DFT results

crystal	system	method	remark	result
amorphous InGaZnO$_4$ cooled from the melt at 270 K/ps	O atom (bonded to 1 In, 1 Ga and 2 Zn at 1.86 to 2.22 Å), sample 6, generated by quenching, no defect introduced	LAK on r²SCAN geometries	such values missed their lab check; a learned potential made the glass	quadrupole coupling C_Q of ¹⁷O 3.79 MHz
otherwise clean Si(001)-2×1, strained by −1.5% in its plane	reaction SiH2Cl* → SiH2* + Cl* (decomposition of an adsorbed fragment; the group's Cl moves to a surface Si atom that is three or more bonds from its site, and its Si atom bonds to a surface Si atom that is two bonds from its site) at the two atoms of one dimer (Si-SiH2Cl and Si-Cl), 2.29 nm² cell	RPBE//r²SCAN+rVV10	r2SCAN+rVV10 missed its lab check on barriers; a state with two lone dangling bonds may have a lower, spin-polarized form	activation barrier 0.77 eV; reverse barrier 1.01 eV
Zr solute at the Σ5(210)[001] STGB in bcc Mo	on a Mo site at a distance of 2.3 Å from the grain boundary plane, 1 solute atom per 0.89 nm² of boundary	r²SCAN	this method missed its lab check	segregation energy from a substitutional site in bulk Mo (negative if bound) -0.11 eV
Si dangling bond with two C back-bonds and one N back-bond near the nitridated SiO$_2$/4H-SiC(11$\bar{2}$0) interface	0.6 Å into the 4H-SiC from interface 1, total charge 0, reaction: Si-H + HCl → Si-Cl + H2	HSE06 + transition-state theory with a kT/h prefactor	one path at one site in one model; not checked against measurements	log10 of the zero-point-corrected forward rate per second (at 125 °C) 5.0; log10 of the zero-point-corrected forward rate per second (at 400 °C) 8.5; log10 of the zero-point-corrected reverse rate per second (at 125 °C) -7.6; log10 of the zero-point-corrected reverse rate per second (at 400 °C) 1.0
layer of surface-bound CHC on (131)-oriented C54-TiSi$_2$ with silicon–titanium termination (unit cell with a < b < c)	lateral cell area: 1.11 nm²	RPBE//rev-vdW-DF2	not checked against measurements; the surface itself rearranges; at best metastable in rev-vdW-DF2	mean formation energy per adsorbate (10.9 per nm², against CH4(g) and H2(g)) 4.49 eV
antiparallel bilayer of boron phosphide on MoS2 midway between AbA Ba and AbA Cb stacking	stacking listed bottom to top, anions in uppercase, layers strained to a common in-plane lattice constant	optB86b-vdW	not checked against measurements	electrostatic potential step (vacuum above minus below) 212.6 mV
gas-phase dissociative ionization e⁻ + ZrCl3(OMe) → ZrCl2(OMe) + Cl⁺ + 2 e⁻	-	B2GP-PLYP-D3(BJ)//ωB97X-D3(BJ)	not checked against measurements	thermochemical threshold energy at 0 K 17.93 eV
Σ13 (510)[001] symmetric tilt grain boundary in CsCl-type NiAl	-	RPBE	not checked against measurements	grain boundary energy 0.951 J/m²